Relaxed structures from a DFT study of these cases:
- Cu on Ga's site with added H near the interface of amorphous SiO2 on amorphous InGaZnO4
- Cu on Ga's site near the interface of amorphous SiO2 on amorphous InGaZnO4

They can include metastable forms and reference structures, such as a clean host or a free molecule. Learned potentials proposed many of the starting structures, and made any amorphous part.

A periodic cell (CuGa19HIn20O150Si35Zn20, charge +1, net moment 2 μB), relaxed in r2SCAN:
246
Lattice="11 0 0 0 11 0 0 0 26.3236" pbc="T T T"
Si 9.324 10.096 0.091
O 4.744 10.299 0.096
O 7.63 9.98 0.171
O 9.772 0.567 0.43
O 6.73 1.905 0.403
O 1.565 7.49 0.504
Zn 8.85 2.163 0.584
O 4.65 3.763 0.573
Zn 0.466 5.802 0.552
Ga 6.29 0.17 0.728
O 2.17 2.519 0.728
O 2.088 10.427 0.827
In 5.411 5.813 0.905
O 9.56 6.049 0.965
O 6.633 7.496 1.145
O 10.015 9.061 1.166
In 8.632 7.589 1.862
Ga 0.946 8.755 1.866
Zn 3.034 3.888 1.968
O 9.08 3.274 2.143
In 1.936 1.028 2.2
O 1.105 4.762 2.168
O 6.085 10.813 2.5
O 4.333 5.43 2.674
Zn 4.66 9.397 2.672
Ga 10.726 3.643 2.82
O 2.759 8.476 2.811
O 0.008 7.512 3.063
O 6.027 2.865 3.16
O 0.75 10.245 3.18
O 0.48 2.045 3.306
O 3.548 10.952 3.335
O 3.182 2.541 3.443
Zn 7.888 2.535 3.424
O 8.176 8.559 3.641
Zn 3.718 7.017 3.731
Ga 5.595 4.538 3.771
Zn 7.479 10.325 3.819
O 7.049 5.669 3.893
Zn 0.863 5.947 3.85
In 5.077 1.229 4.03
Ga 2.3 9.841 4.127
O 8.582 0.891 4.182
O 5.171 8.263 4.261
O 10.386 4.593 4.438
In 10.665 0.634 4.623
In 9.998 8.239 4.736
Zn 6.882 7.445 4.846
O 2.455 6.184 4.939
Ga 2.578 2.205 5.168
In 8.431 4.955 5.34
O 6.275 10.924 5.295
O 1.736 0.57 5.433
O 4.819 4.598 5.433
O 7.33 3.181 5.573
O 2.683 9.063 5.707
O 8.671 6.967 5.826
O 10.164 9.966 5.776
O 4.255 1.831 5.953
Zn 5.11 9.371 5.951
O 0.265 7.139 6.076
O 1.856 3.602 6.154
Zn 10.902 3.701 6.199
In 7.961 1.228 6.307
O 10.142 1.911 6.254
Ga 3.181 4.964 6.25
Ga 1.998 7.545 6.479
Ga 5.673 3.536 6.749
O 6.259 7.985 6.924
O 9.515 4.795 7.257
In 2.113 10.53 7.28
O 3.207 6.454 7.4
Ga 10.026 6.68 7.388
O 6.219 1.892 7.605
O 4.3 10.145 7.575
Ga 4.633 0.957 7.739
O 6.611 4.936 7.691
Zn 9.965 9.927 7.702
O 3.998 3.966 7.787
O 7.993 10.668 7.838
Zn 5.344 6.537 8.033
Ga 7.495 8.827 8
Zn 10.525 1.737 8.228
O 1.66 8.644 8.176
O 9.229 8.151 8.262
O 0.379 0.019 8.404
O 2.872 1.282 8.399
O 8.652 2.255 8.409
Ga 2.593 3.1 8.559
Ga 7.989 4.013 8.573
O 0.393 6.203 8.708
O 0.749 3.25 8.806
Ga 7.127 1.253 9.285
In 2.294 7.024 9.39
O 4.46 7.527 9.509
Ga 10.915 4.689 9.585
O 5.243 0.62 9.652
O 6.888 8.9 9.746
H 8.979 5.983 9.761
In 4.838 9.539 9.782
O 6.893 3.135 9.947
O 9.028 5.015 9.864
Zn 0.944 9.64 9.939
O 3.36 3.101 10.357
Zn 5.188 3.797 10.51
O 3.171 5.729 10.748
O 2.898 10.07 10.69
In 3.104 1.09 10.834
O 6.057 5.643 10.775
O 10.316 10.299 10.761
O 7.8 0.605 10.9
In 8.399 9.536 11.015
O 1.343 8.053 11.116
O 0.488 4.961 11.312
O 9.757 2.555 11.373
Ga 4.634 6.667 11.371
Zn 2.318 4.235 11.574
Ga 10.526 0.892 11.702
Cu 7.617 5.905 11.678
O 8.878 7.238 11.699
O 1.243 1.586 11.831
In 7.752 2.536 11.861
O 4.732 8.44 12.053
O 5.651 2.566 12.272
In 0.173 6.873 12.364
Zn 10.543 3.841 12.603
In 2.664 8.937 12.723
O 7.575 4.514 12.803
O 3.556 1.105 12.93
O 7.578 9.414 12.946
O 4.482 5.621 13.151
O 9.886 0.05 13.3
Si 5.048 1.507 13.427
O 2.136 6.861 13.444
O 5.887 0.119 13.499
O 2.327 4.137 13.504
Ga 5.728 9.141 13.532
O 10.2 5.5 13.645
Zn 8.521 7.843 13.642
O 10.412 8.406 13.636
O 1.345 10.238 13.722
Zn 7.867 0.149 13.808
In 1.824 1.909 13.915
Si 3.017 5.577 13.945
O 8.166 2.047 14.031
O 10.806 2.642 14.095
In 5.846 4.192 14.071
Si 10.802 9.919 14.073
O 6.563 7.661 14.414
O 4.044 9.209 14.488
O 5.048 2.429 14.729
Si 9.435 2.526 14.962
Si 9.742 5.435 15.196
O 8.629 6.637 15.41
O 9.058 4.009 15.507
O 3.355 5.62 15.525
O 10.307 10.044 15.628
O 6.358 5.256 15.67
Si 6.969 6.707 15.672
O 2.098 1.968 15.887
O 0.02 5.657 16.136
Si 4.029 9.671 16.065
O 9.702 1.547 16.211
O 5.361 10.579 16.214
O 7.861 10.77 16.416
O 2.711 10.483 16.491
Si 9.471 0.002 16.625
O 4.367 3.721 17.043
Si 3.55 5.096 17.049
Si 2.434 0.984 17.091
O 6.643 7.413 17.079
O 4.212 8.441 17.079
Si 6.472 0.171 17.211
O 6.272 1.769 17.366
Si 0.546 5.487 17.649
O 2.058 4.913 17.671
Si 4.924 2.505 17.929
Si 5.234 7.488 17.892
O 3.746 1.397 17.971
O 4.427 6.097 17.98
O 1.213 0.945 18.148
O 9.895 10.736 18.148
O 0.532 6.98 18.28
O 10.543 4.524 18.481
O 6.421 10.506 18.685
Si 10.891 0.696 19.013
O 10.037 2.046 19.277
O 5.695 8.068 19.339
O 5.319 3.066 19.402
O 2.571 8.088 19.597
Si 1.123 7.367 19.722
Si 10.312 3.555 19.757
Si 5.83 9.604 19.889
O 4.303 9.963 20.312
O 0.282 0.014 20.412
O 3.105 4.005 20.421
O 0.134 8.385 20.495
O 1.308 6.012 20.572
O 0.639 3.493 20.666
Si 4.686 3.842 20.656
O 9.093 4.102 20.696
O 5.254 5.352 20.844
Si 3.305 8.815 20.856
Si 1.754 4.556 21.086
O 6.694 9.789 21.234
Si 0.586 9.718 21.312
O 4.039 7.654 21.735
O 2.152 9.563 21.707
O 4.949 3.01 22.016
Si 5.007 6.398 22.054
Si 8.812 3.957 22.283
O 6.473 6.951 22.41
O 7.528 3.026 22.543
O 1.912 4.689 22.683
O 10.793 9.844 22.692
O 8.888 8.038 22.842
Si 6.72 10.365 22.769
O 6.043 0.831 22.869
Si 6.09 2.429 22.994
O 10.158 3.415 22.996
O 8.534 5.403 23.034
O 8.298 10.601 23.098
Si 7.843 6.879 23.219
O 4.367 5.553 23.313
Si 9.413 9.481 23.4
O 6.048 9.363 23.825
Si 2.917 5.052 23.88
O 5.758 2.885 24.518
Si 10.575 3.432 24.566
O 2.358 6.348 24.701
O 0.742 2.345 24.821
O 2.972 3.699 24.79
O 7.566 6.927 24.829
O 9.696 9.433 24.983
O 2.993 0.92 25.146
O 2.835 9.093 25.076
O 10.912 4.923 25.16
O 9.135 3.17 25.311
Si 2.25 2.373 25.431
In 8.711 5.266 25.612
In 6.182 8.462 25.624
Si 2.758 7.573 25.686
Si 3.148 10.472 25.909
Si 5.949 3.218 26.087
O 4.312 7.277 26.159
O 6.884 4.556 26.307

A periodic cell (CuGa19HIn20O150Si35Zn20, charge +1, net moment 2 μB), relaxed in r2SCAN:
246
Lattice="11 0 0 0 11 0 0 0 26.3236" pbc="T T T"
Si 9.329 10.096 0.107
O 4.747 10.293 0.105
O 7.636 9.976 0.181
O 6.732 1.902 0.412
O 9.772 0.564 0.461
O 1.565 7.482 0.515
Zn 8.849 2.164 0.612
O 4.653 3.76 0.577
Zn 0.465 5.795 0.576
Ga 6.294 0.166 0.73
O 2.172 2.517 0.736
O 2.087 10.427 0.82
In 5.419 5.808 0.919
O 9.56 6.034 0.995
O 6.651 7.485 1.162
O 10.019 9.051 1.174
In 8.647 7.586 1.896
Ga 0.939 8.749 1.879
Zn 3.026 3.89 1.973
In 1.91 1.02 2.198
O 9.072 3.247 2.192
O 1.09 4.753 2.196
O 6.082 10.812 2.501
O 4.328 5.425 2.682
Zn 4.641 9.402 2.662
O 2.738 8.475 2.819
Ga 10.716 3.635 2.862
O 10.993 7.503 3.085
O 6.033 2.865 3.178
O 0.752 10.264 3.157
O 0.489 2.047 3.347
O 3.532 10.956 3.32
Zn 7.888 2.501 3.48
O 3.178 2.564 3.46
Zn 3.697 7.017 3.731
O 8.188 8.56 3.68
Ga 5.582 4.535 3.783
O 7.042 5.655 3.923
Zn 0.841 5.936 3.88
Zn 7.439 10.309 3.851
In 5.055 1.231 4.01
Ga 2.281 9.849 4.134
O 8.584 0.846 4.243
O 5.159 8.257 4.237
O 10.392 4.559 4.501
In 10.672 0.627 4.656
In 9.998 8.197 4.787
O 2.448 6.166 4.944
Zn 6.861 7.436 4.851
Ga 2.581 2.232 5.18
O 6.206 10.925 5.284
O 1.774 0.587 5.421
In 8.428 4.956 5.374
O 4.801 4.599 5.454
O 7.326 3.167 5.592
O 2.681 9.045 5.701
O 10.497 9.883 5.785
O 4.279 1.907 5.948
O 8.64 6.967 5.868
Zn 5.061 9.367 5.935
O 0.247 7.038 6.112
O 10.145 1.883 6.309
O 1.893 3.586 6.291
Zn 10.895 3.679 6.296
Ga 3.186 4.99 6.269
In 7.953 1.229 6.356
Ga 1.964 7.544 6.496
Ga 5.667 3.503 6.726
O 6.226 7.967 6.887
O 9.482 4.782 7.297
In 2.044 10.515 7.261
O 3.204 6.455 7.409
Ga 10.03 6.647 7.489
O 6.179 1.848 7.62
O 4.273 10.154 7.569
O 8.105 10.541 7.613
Ga 4.559 0.971 7.694
O 6.57 4.913 7.69
Zn 10.01 9.879 7.663
O 4.034 3.954 7.918
Ga 7.517 8.79 7.914
Zn 5.345 6.589 8.046
O 1.629 8.627 8.164
O 2.803 1.286 8.3
Zn 10.436 1.7 8.319
O 9.242 8.141 8.285
O 8.556 2.235 8.448
O 0.355 0.006 8.452
Ga 2.459 3.082 8.489
Ga 7.976 4.038 8.603
O 0.412 6.158 8.745
O 0.625 3.261 8.814
Ga 6.938 1.409 9.373
In 2.278 7.013 9.402
O 4.408 7.593 9.489
O 5.128 0.672 9.683
Ga 10.793 4.705 9.658
O 6.87 8.966 9.651
In 4.806 9.58 9.741
Zn 4.97 4.151 9.855
O 8.954 5.004 9.873
O 6.728 3.226 9.956
Zn 0.952 9.67 9.969
O 3.259 3.091 10.283
O 3.298 5.666 10.645
O 6.077 5.77 10.555
O 2.876 10.109 10.706
O 10.331 10.34 10.82
O 7.725 0.669 10.882
In 3.152 1.127 10.862
In 8.4 9.604 10.885
Cu 7.84 5.984 11.082
O 1.371 8.05 11.114
O 0.521 4.985 11.339
Ga 4.689 6.699 11.341
O 9.78 2.558 11.427
Zn 2.369 4.252 11.545
O 9.021 7.31 11.642
Ga 10.566 0.908 11.778
In 7.757 2.649 11.8
O 1.276 1.609 11.913
O 4.743 8.46 12.049
In 0.134 6.896 12.343
O 5.769 2.587 12.461
Zn 10.736 3.781 12.632
O 7.624 4.763 12.599
In 2.678 8.946 12.72
O 7.573 9.443 12.807
O 3.628 1.078 12.945
H 8.442 4.981 13.104
O 4.48 5.678 13.118
O 9.908 0.055 13.365
O 2.113 6.868 13.442
Si 5.093 1.496 13.526
O 2.354 4.151 13.482
Zn 8.52 7.896 13.543
Ga 5.754 9.163 13.518
O 5.946 0.116 13.619
O 10.08 5.464 13.626
Zn 7.914 0.207 13.66
O 10.411 8.394 13.689
O 1.356 10.218 13.746
Si 3.02 5.604 13.93
In 1.906 1.9 13.963
O 8.217 2.121 13.982
In 5.752 4.171 13.998
Si 10.819 9.903 14.127
O 10.868 2.647 14.159
O 6.663 7.72 14.39
O 4.074 9.213 14.491
O 4.95 2.431 14.812
Si 9.464 2.532 14.975
Si 9.753 5.438 15.228
O 6.419 5.253 15.512
O 3.391 5.605 15.507
O 8.668 6.644 15.467
O 9.084 4.007 15.55
Si 7.011 6.712 15.631
O 10.346 10.034 15.682
O 2.095 1.993 15.937
O 0.074 5.65 16.105
Si 4.045 9.676 16.07
O 9.686 1.532 16.213
O 5.375 10.57 16.26
O 2.732 10.504 16.483
O 7.88 10.735 16.474
Si 9.481 10.991 16.655
Si 3.567 5.088 17.042
O 6.616 7.366 17.043
Si 2.458 0.991 17.12
O 4.414 3.735 17.06
O 4.199 8.433 17.074
Si 6.496 0.166 17.242
O 6.303 1.768 17.378
Si 0.571 5.483 17.635
O 2.075 4.892 17.655
Si 4.958 2.507 17.938
Si 5.228 7.485 17.881
O 3.774 1.407 17.988
O 4.418 6.099 17.983
O 1.249 0.933 18.188
O 9.919 10.743 18.177
O 0.564 6.977 18.262
O 10.558 4.535 18.473
O 6.436 10.526 18.727
Si 10.914 0.702 19.038
O 10.062 2.058 19.279
O 5.713 8.071 19.317
O 5.346 3.066 19.415
O 2.588 8.09 19.594
Si 1.138 7.372 19.71
Si 10.33 3.568 19.757
Si 5.843 9.596 19.903
O 4.316 9.953 20.327
O 0.29 0.029 20.446
O 3.125 4.018 20.424
O 0.146 8.395 20.473
O 1.319 6.021 20.567
O 0.657 3.507 20.666
Si 4.704 3.84 20.665
O 9.112 4.109 20.702
O 5.282 5.347 20.86
Si 3.315 8.806 20.863
Si 1.772 4.569 21.087
Si 0.596 9.715 21.318
O 6.701 9.76 21.254
O 4.048 7.64 21.736
O 2.161 9.549 21.713
O 4.955 3.003 22.024
Si 5.021 6.392 22.067
Si 8.822 3.956 22.287
O 6.481 6.955 22.429
O 7.537 3.023 22.539
O 1.925 4.702 22.685
O 10.807 9.822 22.702
Si 6.731 10.355 22.782
O 6.057 0.824 22.871
O 8.899 8.031 22.862
Si 6.101 2.422 22.997
O 10.162 3.412 23.011
O 8.539 5.398 23.041
O 8.311 10.595 23.103
Si 7.852 6.874 23.234
O 4.381 5.549 23.325
Si 9.425 9.476 23.413
O 6.061 9.365 23.848
Si 2.928 5.05 23.889
O 5.771 2.881 24.523
Si 10.577 3.428 24.582
O 2.371 6.341 24.717
O 0.746 2.342 24.832
O 2.976 3.692 24.791
O 7.576 6.92 24.844
O 9.708 9.444 24.996
O 3.001 0.918 25.149
O 2.843 9.084 25.083
O 10.915 4.921 25.176
O 9.142 3.164 25.334
Si 2.256 2.368 25.437
In 8.717 5.264 25.633
In 6.194 8.454 25.642
Si 2.763 7.568 25.702
Si 3.153 10.468 25.912
Si 5.953 3.215 26.092
O 4.317 7.277 26.183
O 6.888 4.551 26.318

A periodic cell (CuGa19HIn20O150Si35Zn20, net moment 1 μB), relaxed in r2SCAN:
246
Lattice="11 0 0 0 11 0 0 0 26.3236" pbc="T T T"
Si 9.338 10.084 0.084
O 4.776 10.293 0.112
O 7.643 9.963 0.176
O 9.772 0.566 0.373
O 6.74 1.889 0.387
O 1.615 7.483 0.532
Zn 8.865 2.158 0.645
O 4.664 3.759 0.565
Zn 0.504 5.792 0.586
O 2.204 2.512 0.741
Ga 6.319 0.162 0.753
O 2.123 10.423 0.847
In 5.45 5.79 0.916
O 9.598 6.035 0.98
O 6.697 7.455 1.159
O 10.045 9.072 1.167
In 8.7 7.587 1.887
Ga 1.023 8.767 1.902
Zn 3.052 3.898 2
In 1.973 1.041 2.23
O 9.086 3.25 2.194
O 1.139 4.763 2.19
O 6.149 10.796 2.524
O 4.403 5.423 2.699
Zn 4.715 9.399 2.733
Ga 10.727 3.669 2.87
O 2.806 8.492 2.861
O 6.071 2.86 3.138
O 0.052 7.516 3.053
O 0.825 10.264 3.19
O 0.484 2.048 3.292
O 3.614 10.976 3.336
O 3.191 2.563 3.467
Zn 7.961 2.549 3.57
Zn 3.78 7.016 3.742
O 8.22 8.531 3.672
Ga 5.665 4.522 3.799
Zn 0.886 5.952 3.903
Zn 7.51 10.297 3.883
In 5.155 1.231 4.043
O 7.117 5.616 4.069
Ga 2.363 9.894 4.179
O 8.623 0.821 4.276
O 5.233 8.246 4.281
O 10.405 4.644 4.454
In 10.709 0.64 4.635
In 10.037 8.204 4.744
Zn 6.918 7.419 4.878
O 2.522 6.195 4.959
Ga 2.668 2.229 5.214
O 6.279 10.88 5.339
O 1.829 0.58 5.437
O 7.397 3.048 5.489
O 4.863 4.569 5.46
In 8.319 4.934 5.735
O 2.87 9.098 5.737
O 10.451 9.905 5.764
O 4.36 1.887 5.948
O 8.706 7.007 5.926
Zn 5.103 9.382 6.016
Zn 0.001 3.789 6.135
O 0.339 7.125 6.052
O 10.25 1.974 6.206
O 1.985 3.619 6.276
Ga 3.285 5.035 6.299
In 7.97 1.207 6.446
Ga 2.059 7.594 6.472
Ga 5.713 3.431 6.705
O 6.259 7.988 6.977
O 9.797 4.858 7.325
In 2.188 10.552 7.315
O 3.263 6.513 7.436
Ga 10.092 6.754 7.409
O 6.895 4.711 7.522
O 6.255 1.907 7.677
Zn 10.153 9.826 7.659
O 4.4 10.21 7.734
Ga 4.694 1.025 7.842
O 8.251 10.588 7.808
O 4.084 4.004 7.911
Ga 7.554 8.845 7.983
Zn 10.711 1.81 8.087
O 1.57 8.683 8.072
O 2.88 1.351 8.243
Zn 5.246 6.884 8.274
O 9.269 8.168 8.344
O 8.781 2.235 8.396
O 0.432 0.056 8.456
Ga 2.509 3.132 8.47
O 0.705 3.33 8.797
Ga 7.75 3.713 8.842
O 0.351 6.306 8.781
Ga 10.639 4.748 9.367
In 2.142 7.126 9.422
O 4.132 7.799 9.603
Zn 8.689 0.846 9.703
O 6.803 8.869 9.689
Zn 4.754 4.294 9.839
O 4.866 0.754 9.987
O 6.419 3.28 10.037
O 8.844 4.763 9.974
In 4.787 9.665 9.983
Zn 0.825 9.762 10.017
O 5.89 5.986 10.118
O 3.132 3.107 10.309
O 3.138 5.667 10.565
Cu 7.681 6.19 10.611
O 10.036 10.455 10.656
O 2.689 10.144 10.782
Ga 6.219 1.692 10.853
In 2.903 1.166 10.958
In 8.358 9.221 11.028
O 7.428 0.345 11.106
O 1.158 8.11 11.105
O 9.389 2.15 11.195
O 0.206 4.902 11.238
Ga 4.552 6.702 11.311
Zn 2.066 4.29 11.444
O 8.896 7.206 11.609
Ga 10.459 0.872 11.918
O 1.088 1.682 11.906
O 4.665 8.513 12.031
In 9.561 3.9 12.199
In 0.078 6.815 12.331
O 5.562 2.305 12.452
O 7.554 4.52 12.706
In 2.574 8.943 12.734
O 7.493 9.323 12.921
H 7.599 5.437 13.001
O 4.466 5.79 12.97
O 3.318 1.046 13.083
Zn 7.69 0.314 13.208
O 2.341 4.205 13.385
O 2.062 6.862 13.355
O 9.752 10.959 13.371
O 5.707 10.951 13.504
Si 4.836 1.313 13.57
O 10.029 5.474 13.648
Zn 8.423 7.777 13.649
Ga 5.665 9.041 13.557
O 10.281 8.305 13.656
O 1.188 10.126 13.711
Si 3.077 5.634 13.81
In 1.682 2.217 13.918
O 10.519 2.66 13.862
Si 10.675 9.807 14.124
O 7.956 2.018 14.208
In 6.376 3.537 14.213
O 6.509 7.513 14.331
O 3.977 9.106 14.538
O 4.939 2.217 14.874
Si 9.338 2.444 14.966
Si 9.649 5.378 15.221
O 3.342 5.648 15.42
O 6.279 5.08 15.49
O 8.51 6.532 15.48
O 9 3.932 15.564
Si 6.836 6.547 15.6
O 10.225 9.905 15.687
O 1.912 2.08 15.894
O 10.943 5.621 16.124
Si 3.96 9.683 16.07
O 9.768 1.451 16.153
O 5.329 10.534 16.246
O 2.664 10.583 16.382
O 7.833 10.749 16.557
Si 9.435 10.935 16.646
Si 3.498 5.096 16.938
Si 2.359 1.055 17.031
O 4.365 3.755 16.991
O 6.434 7.288 16.968
Si 6.423 0.165 17.241
O 4.065 8.506 17.162
O 6.234 1.773 17.356
O 2.01 4.846 17.555
Si 0.513 5.439 17.62
O 3.682 1.451 17.899
Si 4.881 2.529 17.878
Si 5.098 7.484 17.866
O 4.271 6.108 17.95
O 1.196 0.955 18.147
O 9.909 10.702 18.165
O 0.528 6.926 18.266
O 10.534 4.481 18.49
O 6.321 10.551 18.738
Si 10.889 0.674 19.017
O 10.02 2.013 19.301
O 5.662 8.056 19.286
O 5.267 3.073 19.363
O 2.544 8.024 19.622
Si 1.086 7.324 19.718
Si 10.309 3.52 19.774
Si 5.771 9.577 19.894
O 4.247 9.915 20.342
O 3.09 4.02 20.449
O 0.313 10.993 20.41
O 0.097 8.364 20.463
Si 4.673 3.829 20.643
O 1.235 5.977 20.588
O 0.638 3.452 20.683
O 9.098 4.073 20.72
O 5.266 5.331 20.836
Si 3.269 8.754 20.882
Si 1.728 4.54 21.112
O 6.642 9.728 21.242
Si 0.561 9.682 21.303
O 4.03 7.604 21.748
O 2.112 9.482 21.739
O 4.965 2.978 21.986
Si 5.01 6.357 22.061
Si 8.817 3.918 22.307
O 6.47 6.912 22.427
O 7.537 2.976 22.553
O 1.89 4.691 22.707
O 10.757 9.824 22.672
O 8.882 8 22.834
Si 6.688 10.321 22.771
O 6.022 0.795 22.863
Si 6.086 2.394 22.988
O 10.162 3.386 23.026
O 8.53 5.365 23.046
O 8.269 10.558 23.086
Si 7.843 6.841 23.232
O 4.369 5.502 23.306
Si 9.39 9.447 23.395
O 6.033 9.326 23.842
Si 2.917 5.034 23.895
O 5.749 2.861 24.507
Si 10.591 3.413 24.597
O 2.392 6.34 24.719
O 0.76 2.324 24.841
O 2.979 3.677 24.79
O 7.585 6.906 24.841
O 9.683 9.399 24.975
O 2.872 9.082 25.096
O 3.015 0.905 25.157
O 10.942 4.908 25.175
O 9.159 3.158 25.353
Si 2.268 2.353 25.45
In 8.738 5.253 25.642
Si 2.798 7.562 25.708
In 6.214 8.448 25.655
Si 3.182 10.462 25.932
Si 5.957 3.2 26.078
O 4.353 7.262 26.174
O 6.897 4.535 26.282

A periodic cell (CuGa19HIn20O150Si35Zn20, net moment 1 μB), relaxed in r2SCAN:
246
Lattice="11 0 0 0 11 0 0 0 26.3236" pbc="T T T"
O 6.877 4.507 0.036
Si 9.283 10.037 0.114
O 4.693 10.261 0.147
O 7.59 9.937 0.18
O 6.684 1.855 0.35
O 9.73 0.52 0.382
O 4.612 3.743 0.536
O 1.538 7.45 0.534
Zn 8.812 2.116 0.605
Zn 0.464 5.748 0.586
Ga 6.257 0.134 0.729
O 2.133 2.494 0.715
O 2.028 10.407 0.813
In 5.406 5.768 0.941
O 9.566 5.982 1.023
O 6.687 7.41 1.164
O 9.975 9.027 1.205
Ga 0.907 8.72 1.914
Zn 2.989 3.864 1.974
In 8.678 7.516 1.976
In 1.879 1.007 2.2
O 9.028 3.17 2.184
O 1.069 4.725 2.206
O 6.09 10.774 2.498
Zn 4.616 9.373 2.637
O 4.317 5.377 2.689
O 2.682 8.447 2.83
Ga 10.66 3.616 2.861
O 6.033 2.832 3.112
O 10.927 7.489 3.113
O 0.734 10.24 3.162
O 0.434 2.017 3.323
O 3.525 10.922 3.268
O 3.151 2.518 3.422
Zn 7.907 2.445 3.558
Zn 3.667 6.984 3.706
O 8.167 8.498 3.737
Ga 5.593 4.481 3.775
Zn 0.791 5.918 3.913
Zn 7.394 10.244 3.901
In 5.062 1.198 3.955
O 7.053 5.598 3.973
Ga 2.276 9.854 4.148
O 5.144 8.205 4.166
O 8.573 0.728 4.295
O 10.298 4.598 4.444
In 10.66 0.559 4.65
Zn 6.805 7.369 4.841
In 9.97 8.188 4.86
O 2.44 6.162 4.951
Ga 2.612 2.204 5.173
O 6.111 10.848 5.282
O 1.815 0.542 5.37
O 7.363 3.002 5.476
O 4.841 4.583 5.457
In 8.29 4.907 5.579
O 2.77 9.008 5.689
O 4.343 1.912 5.87
Zn 4.976 9.312 5.903
O 10.679 9.814 5.851
O 8.605 6.965 5.962
Zn 10.943 3.75 6.128
O 0.233 6.96 6.109
O 10.197 1.938 6.179
O 1.92 3.599 6.2
Ga 3.224 4.989 6.268
In 7.915 1.151 6.455
Ga 1.945 7.528 6.481
Ga 5.7 3.409 6.687
O 6.11 7.868 6.856
In 2.076 10.479 7.241
O 9.604 4.716 7.306
O 3.174 6.444 7.442
O 8.224 10.317 7.357
O 6.867 4.681 7.494
Ga 9.982 6.609 7.483
Ga 4.633 0.956 7.63
O 4.306 10.134 7.625
O 6.203 1.869 7.679
Ga 7.479 8.696 7.799
Zn 10.1 9.757 7.775
O 4.043 3.965 7.883
Zn 10.718 1.76 8.024
O 2.846 1.31 8.052
O 1.514 8.606 8.071
Zn 5.082 6.874 8.185
O 0.438 0.036 8.441
O 8.768 2.08 8.448
O 9.15 8.031 8.387
Ga 2.512 3.026 8.491
Ga 8.062 3.803 8.587
O 0.713 3.273 8.786
O 0.296 6.177 8.807
In 2.042 7.087 9.459
O 6.694 8.877 9.503
Ga 10.76 4.638 9.588
O 4.042 7.758 9.604
O 4.864 0.701 9.771
Zn 4.67 4.347 9.752
In 4.7 9.642 9.809
Zn 9.145 0.965 10.003
O 6.548 3.33 10.009
O 8.951 4.639 9.982
Zn 0.84 9.862 10.132
O 5.78 5.94 10.167
O 3.188 3.09 10.281
O 9.955 10.231 10.357
Ga 6.253 1.577 10.55
O 3.045 5.677 10.716
In 8.333 9.096 10.771
H 6.804 3.813 10.855
Cu 7.479 6.148 10.916
O 2.723 10.26 10.882
O 7.567 0.477 11.02
In 3.24 1.227 11.237
O 1.207 8.142 11.158
O 9.87 2.262 11.267
Ga 4.49 6.751 11.302
O 0.242 4.87 11.399
Zn 2.064 4.133 11.571
O 8.905 7.146 11.594
O 5.262 2.075 12.053
O 4.698 8.523 12.053
O 1.514 1.973 12.176
In 9.276 4.008 12.186
O 7.291 4.658 12.2
In 0.115 6.808 12.352
Ga 10.819 1.408 12.537
O 7.502 9.351 12.675
In 2.648 9.002 12.774
Zn 7.898 0.393 12.999
O 4.553 5.795 13.061
O 9.894 10.956 13.198
O 2.143 6.92 13.418
O 3.521 0.91 13.484
O 2.472 4.264 13.523
Zn 8.434 7.812 13.474
Ga 5.785 9.17 13.535
Si 5.069 1.404 13.561
O 9.939 5.475 13.647
O 10.308 8.304 13.631
O 6.034 0.109 13.685
O 8.308 2.302 13.755
In 6.026 4.321 13.798
O 1.252 10.128 13.777
Si 3.123 5.716 13.915
O 10.841 2.538 14.089
Si 10.716 9.807 14.074
In 2.088 2.319 14.248
O 6.705 7.747 14.457
O 4.097 9.198 14.539
O 5.233 2.629 14.571
Si 9.414 2.518 14.932
Si 9.712 5.427 15.26
O 6.406 5.291 15.504
O 3.463 5.735 15.5
O 9.134 3.962 15.613
O 8.672 6.616 15.65
O 10.178 9.953 15.6
Si 7.024 6.732 15.702
O 9.551 1.455 16.122
O 0.095 5.631 16.06
Si 4.029 9.729 16.09
O 1.983 2.138 16.21
O 5.332 10.652 16.302
O 2.726 10.601 16.479
Si 9.409 10.927 16.627
O 7.826 10.644 16.672
O 4.415 3.757 16.997
Si 3.605 5.142 17.009
O 6.581 7.405 17.092
O 4.164 8.51 17.138
Si 2.472 1.026 17.247
Si 6.452 0.197 17.314
O 6.324 1.816 17.378
O 2.107 4.933 17.603
Si 0.589 5.484 17.593
Si 4.989 2.576 17.927
Si 5.195 7.538 17.916
O 3.828 1.453 18.038
O 4.42 6.129 18.003
O 10.022 10.713 18.096
O 0.548 6.973 18.241
O 1.36 0.855 18.398
O 10.599 4.516 18.442
O 6.301 10.624 18.822
Si 10.915 0.66 19.053
O 10.076 2.037 19.207
O 5.375 3.18 19.381
O 5.665 8.118 19.361
O 2.542 8.085 19.621
Si 10.343 3.54 19.712
Si 1.097 7.353 19.704
Si 5.764 9.635 19.968
O 3.112 4.011 20.422
O 4.238 9.964 20.41
O 1.279 5.989 20.541
O 0.088 8.354 20.478
O 0.124 10.988 20.498
O 0.653 3.468 20.648
Si 4.697 3.873 20.657
O 9.114 4.062 20.652
O 5.239 5.386 20.875
Si 3.241 8.802 20.906
Si 1.75 4.549 21.078
Si 0.502 9.675 21.341
O 6.64 9.767 21.31
O 2.07 9.542 21.732
O 3.966 7.637 21.785
O 4.965 2.994 21.985
Si 4.961 6.402 22.101
Si 8.808 3.922 22.238
O 7.54 2.962 22.486
O 6.411 6.975 22.471
O 1.892 4.706 22.674
O 10.747 9.761 22.741
O 8.836 7.997 22.844
Si 6.68 10.344 22.843
O 6.017 0.819 22.924
O 8.48 5.368 22.943
Si 6.095 2.42 22.983
O 10.141 3.405 22.991
Si 7.809 6.824 23.221
O 8.263 10.56 23.164
O 4.341 5.523 23.338
Si 9.363 9.418 23.444
Si 2.889 5.018 23.897
O 6.002 9.357 23.906
O 5.775 2.941 24.486
Si 10.54 3.401 24.568
O 0.707 2.308 24.809
O 2.939 3.639 24.756
O 2.35 6.296 24.752
O 7.563 6.845 24.835
O 9.644 9.324 25.023
O 2.965 0.876 25.14
O 2.817 9.043 25.098
O 10.884 4.889 25.172
O 9.106 3.133 25.318
Si 2.215 2.326 25.424
In 8.698 5.225 25.679
Si 2.743 7.533 25.731
In 6.2 8.396 25.672
Si 3.111 10.434 25.926
Si 5.925 3.196 26.078
O 4.301 7.248 26.212
